Computed values

An O atom (neighbours Ga at 1.85 Å (which has 4 O), Ga at 1.88 Å (4 O), Ga at 1.97 Å (4 O); 2.48 Å from the defect) at an O vacancy (charge +2; the missing O was bonded to 4 Ga; nearest metals Ga at 2.1 Å, Ga at 2.3 Å, Ga at 2.4 Å, Ga at 2.7 Å and Ga at 3.1 Å) in amorphous InGaO_x (In/Ga = 1/5) (1 eV broadening, energy scale calibrated to ZnO's measured peak) was studied in r2SCAN with half a core hole (remark: not checked against measurements; a learned potential made the glass; includes a lasting rearrangement of the glass), where its O K-edge absorption cross section at the 1st of 2 peaks equals 1.27 Mb and its maximum cross-section σ_max of O K-edge absorption peak 2 of 2 equals 0.46 Mb. Within LAK with a full core hole on r2SCAN geometries, an O atom (neighbours Zn at 1.92 Å (which has 4 O), In at 2.03 Å (5 O), In at 2.11 Å (6 O)) in amorphous indium gallium zinc oxide with an atomic ratio of In:Ga:Zn = 3:1:2 (defect-free, quenched sample 6, 1 eV broadening, energy scale calibrated to ZnO's measured peak) (remark: not checked against measurements; a learned potential made the glass) is found to have an O K-edge absorption cross section at the 1st of 3 peaks of 0.88 Mb, a maximum cross-section σ_max of O K-edge absorption peak 2 of 3 of 0.89 Mb and an O K-edge XANES peak cross-section (peak 3 of 3) of 0.33 Mb. An O atom (neighbours Ga at 1.80 Å (which has 4 O), Zn at 1.94 Å (4 O), Zn at 1.99 Å (4 O)) in amorphous indium gallium zinc oxide with an atomic ratio of In:Ga:Zn = 1:3:6 (defect-free, quenched sample 7, 1 eV broadening, energy scale calibrated to ZnO's measured peak) was studied in r2SCAN with half a core hole (remark: not checked against measurements; a learned potential made the glass), where its O K-edge absorption cross section at the 1st of 2 peaks equals 1.32 Mb and its maximum cross-section σ_max of O K-edge absorption peak 2 of 2 equals 0.50 Mb. An O atom (neighbours Ga at 1.79 Å (which has 4 O), Zn at 1.92 Å (4 O), Zn at 1.93 Å (4 O)) in amorphous GaZnO_x (Ga/Zn = 1/5) (defect-free, quenched sample 2, 1 eV broadening, energy scale calibrated to ZnO's measured peak) was studied in r2SCAN with a full core hole (remark: not checked against measurements; a learned potential made the glass), where its O K-edge absorption cross section at the 1st of 2 peaks equals 1.10 Mb and its maximum cross-section σ_max of O K-edge absorption peak 2 of 2 equals 0.44 Mb. An O atom (neighbours Zn at 1.94 Å (which has 3 O), Zn at 1.97 Å (4 O), Zn at 1.99 Å (3 O), Zn at 2.03 Å (4 O); 2.61 Å from the defect) at an O vacancy (charge 0; the missing O was bonded to 2 In and 2 Zn; nearest metals In at 1.7 Å, Zn at 1.7 Å, In at 2.4 Å, Zn at 2.7 Å and Zn at 3.1 Å) in amorphous indium gallium zinc oxide with an atomic ratio of In:Ga:Zn = 5:1:6 (1 eV broadening, energy scale calibrated to ZnO's measured peak) was studied in r2SCAN with half a core hole (remark: not checked against measurements; a learned potential made the glass), where its O K-edge absorption cross section at the 1st of 2 peaks equals 1.12 Mb and its maximum cross-section σ_max of O K-edge absorption peak 2 of 2 equals 1.09 Mb. An O atom (neighbours Ga at 1.87 Å (which has 4 O), In at 2.15 Å (5 O), In at 2.18 Å (6 O); 2.6 Å from the defect) at an O vacancy (charge +2; the missing O was bonded to 1 In and 2 Ga; nearest metals Ga at 2.2 Å, In at 2.3 Å, Ga at 2.4 Å, Ga at 3.4 Å and Zn at 3.5 Å) in amorphous indium gallium zinc oxide with an atomic ratio of In:Ga:Zn = 2:3:1 (1 eV broadening, energy scale calibrated to ZnO's measured peak) was studied in r2SCAN with a full core hole (remark: not checked against measurements; a learned potential made the glass), where its O K-edge absorption cross section at the 1st of 2 peaks equals 1.42 Mb and its maximum cross-section σ_max of O K-edge absorption peak 2 of 2 equals 0.83 Mb. The mean spectrum of 8 random O atoms in amorphous InZnO_x (In/Zn = 2/1) (defect-free, quenched sample 8, 1 eV broadening, energy scale calibrated to ZnO's measured peak) was studied in r2SCAN with a full core hole (remark: not checked against measurements; a learned potential made the glass), where its O K-edge absorption cross section at the 1st of 2 peaks equals 0.84 Mb and its maximum cross-section σ_max of O K-edge absorption peak 2 of 2 equals 0.77 Mb. An O atom (of a hydroxyl; neighbours Ga at 2.04 Å (which has 5 O), In at 2.26 Å (5 O), In at 2.42 Å (6 O); H at 0.976 Å; 0.98 Å from the defect) at interstitial H (charge +1; as a hydroxyl; nearest metals Ga at 2.5 Å, In at 2.8 Å, In at 2.9 Å, In at 3.0 Å and In at 3.0 Å) in amorphous InGaZnO4 of low density (4.75 g/cm³) (1 eV broadening, energy scale calibrated to ZnO's measured peak) was studied in r2SCAN with a full core hole (remark: not checked against measurements; a learned potential made the glass; includes a lasting rearrangement of the glass), where its O K-edge absorption cross section at the 1st of 2 peaks equals 1.84 Mb and its maximum cross-section σ_max of O K-edge absorption peak 2 of 2 equals 0.52 Mb. An O atom (neighbours In at 2.09 Å (which has 5 O), Zn at 2.11 Å (5 O), In at 2.12 Å (5 O), In at 2.19 Å (6 O)) in amorphous In-Zn oxide (In:Zn = 1:1) (defect-free, quenched sample 6, 1 eV broadening, energy scale calibrated to ZnO's measured peak) was studied in r2SCAN with a full core hole (remark: not checked against measurements; a learned potential made the glass), where its O K-edge absorption cross section at the 1st of 2 peaks equals 1.09 Mb and its maximum cross-section σ_max of O K-edge absorption peak 2 of 2 equals 0.66 Mb. Within r2SCAN with a full core hole, an O atom (neighbours Ga at 1.84 Å (which has 4 O), Ga at 1.84 Å (4 O), Ga at 1.96 Å (5 O)) in amorphous GaZnO_x (Ga/Zn = 1/2) (defect-free, quenched sample 4, 1 eV broadening, energy scale calibrated to ZnO's measured peak) (remark: not checked against measurements; a learned potential made the glass) is found to have an O K-edge absorption cross section at the 1st of 3 peaks of 1.21 Mb, a maximum cross-section σ_max of O K-edge absorption peak 2 of 3 of 0.72 Mb and an O K-edge XANES peak cross-section (peak 3 of 3) of 0.65 Mb. The mean spectrum of 8 random O atoms in amorphous indium gallium zinc oxide with an atomic ratio of In:Ga:Zn = 3:1:1 (defect-free, quenched sample 5, 1 eV broadening, energy scale calibrated to ZnO's measured peak) was studied in r2SCAN with a full core hole (remark: not checked against measurements; a learned potential made the glass), where its O K-edge absorption cross section at the 1st of 2 peaks equals 0.96 Mb and its maximum cross-section σ_max of O K-edge absorption peak 2 of 2 equals 0.78 Mb. An O atom (neighbours In at 2.07 Å (which has 6 O), In at 2.16 Å (6 O), In at 2.19 Å (5 O), In at 2.21 Å (5 O)) in amorphous InGaO_x (In/Ga = 1/1) (defect-free, quenched sample 7, 1 eV broadening, energy scale calibrated to ZnO's measured peak) was studied in LAK with a full core hole on r2SCAN geometries (remark: not checked against measurements; a learned potential made the glass), where its O K-edge absorption cross section at the 1st of 2 peaks equals 1.10 Mb and its maximum cross-section σ_max of O K-edge absorption peak 2 of 2 equals 0.76 Mb. Within r2SCAN with a full core hole, an O atom (neighbours Zn at 1.95 Å (which has 4 O), Zn at 2.02 Å (5 O), Zn at 2.11 Å (5 O), In at 2.19 Å (5 O)) in amorphous indium gallium zinc oxide with an atomic ratio of In:Ga:Zn = 2:1:3 (defect-free, quenched sample 2, 1 eV broadening, energy scale calibrated to ZnO's measured peak) (remark: not checked against measurements; a learned potential made the glass) is found to have an O K-edge absorption cross section at the 1st of 2 peaks of 1.28 Mb and a maximum cross-section σ_max of O K-edge absorption peak 2 of 2 of 0.46 Mb. An O atom (neighbours Ga at 1.82 Å (which has 4 O), Ga at 1.84 Å (5 O), Ga at 2.08 Å (5 O)) in amorphous indium gallium zinc oxide with an atomic ratio of In:Ga:Zn = 1:2:1 (defect-free, quenched sample 6, 1 eV broadening, energy scale calibrated to ZnO's measured peak) was studied in r2SCAN with a full core hole (remark: not checked against measurements; a learned potential made the glass), where its O K-edge absorption cross section at the 1st of 3 peaks equals 0.90 Mb, its maximum cross-section σ_max of O K-edge absorption peak 2 of 3 equals 1.19 Mb and its O K-edge XANES peak cross-section (peak 3 of 3) equals 0.42 Mb. An O atom (neighbours Ga at 1.83 Å (which has 4 O), In at 2.19 Å (5 O), In at 2.21 Å (6 O), In at 2.58 Å (6 O)) in amorphous indium gallium zinc oxide with an atomic ratio of In:Ga:Zn = 2:1:1 (defect-free, quenched sample 5, 1 eV broadening, energy scale calibrated to ZnO's measured peak) was studied in r2SCAN with a full core hole (remark: not checked against measurements; a learned potential made the glass), where its O K-edge absorption cross section at the 1st of 3 peaks equals 1.04 Mb, its maximum cross-section σ_max of O K-edge absorption peak 2 of 3 equals 1.01 Mb and its O K-edge XANES peak cross-section (peak 3 of 3) equals 0.40 Mb. An O atom (of a hydroxyl; neighbours Ga at 1.90 Å (which has 4 O), Ga at 2.15 Å (6 O), In at 2.59 Å (5 O); H at 0.986 Å; 0.99 Å from the defect) at interstitial H (charge +1; as a hydroxyl; nearest metals Ga at 2.3 Å, Ga at 2.7 Å, In at 2.7 Å, Ga at 2.8 Å and Ga at 2.9 Å) in amorphous In-Ga oxide (In:Ga = 1:2) (1 eV broadening, energy scale calibrated to ZnO's measured peak) was studied in r2SCAN with a full core hole (remark: not checked against measurements; a learned potential made the glass; includes a lasting rearrangement of the glass), where its O K-edge absorption cross section at the 1st of 2 peaks equals 0.83 Mb and its maximum cross-section σ_max of O K-edge absorption peak 2 of 2 equals 1.19 Mb.